Calculated properties

At the r2SCAN meta-GGA level, Ga₂InIr₂ [P4/mbm, No. 127] shows a theoretical band gap with spin-orbit coupling of 0.00 eV. According to r2SCAN meta-GGA, the Mössbauer signal from 121Sb nuclei in KSbF₄ [Pmmn, No. 59] has a mean isomer shift against InSb of -5.71 mm/s. At the r2SCAN meta-GGA level, Zn₅Pd₂La [Immm, No. 71] shows a width of hyperbolic range of 0.00 eV and a mean interband ε2 from 800 to 2500 nm of 54. At the r2SCAN meta-GGA level, Ga₃PtBa [Cmcm, No. 63] shows an interband ε2 (3 eV) of 10 and an interband ε2 (5 eV) of 6.4.